Calculations on cubic HLi in Fm-3m (+1% uniaxial strain along [111]) with PBE yield an average ε$_∞$ of 4.372 and a lowest zone-center optical phonon frequency (negative if imaginary) of 576.4 cm^-1. In the lab, unstrained HLi (Fm-3m) shows an electronic permittivity of 3.61.
With PBEsol, we obtain for ScB2AlN4 in P-42m an average ε$_∞$ of 6.457, a zero-frequency electronic refractive index (directional average) of 2.541 and a n$_e$ − n$_o$ of 0.154.
Calculations on TiSiC2 in P3m1 (-0.75% biaxial strain in the (0001) plane) with PBEsol (remark: doubtful) yield an average ε$_∞$ of 14.27.
With PBEsol, we obtain for rock-salt SrO in Fm-3m an average ε$_∞$ of 3.886. Measurements on SrO (Fm-3m) find an electronic permittivity of 3.31 (square of refractive index, labelled sodium D line).
Calculations on zinc-blende CdS in F-43m (-0.75% biaxial strain in the (111) plane) with PBE (remark: doubtful) yield an average ε$_∞$ of 6.227 and a zero-frequency electronic refractive index (directional average) of 2.495. As measured, unstrained CdS (hawleyite, F-43m) has a refractive index of 2.5 (at 589 nm). As measured, unstrained CdS (zincblende, F-43m) has an electronic permittivity of 5.27.
With LDA, we obtain for CuAu-I AlAs$_2$Ga (remark: doubtful) an average ε$_∞$ of 11.47.
Calculations on cubic TeZn (+1.5% biaxial strain in the (001) plane) with AM05 (remark: doubtful) yield an average ε$_∞$ of 9.256. When unstrained TeZn (sphalerite, F-43m) is measured, the electronic permittivity is 7.28.
Calculations on wurtzite GaN in P63mc (+1.5% biaxial strain in the (0001) plane) with LDA yield an average ε$_∞$ of 5.918 and a zero-frequency electronic refractive index (directional average) of 2.433. In the lab, unstrained GaN (hexagonal, P63mc) shows an electronic permittivity of 5.35 (298 K) and a refractive index of 2.33 (at 1240 nm, at 1 eV).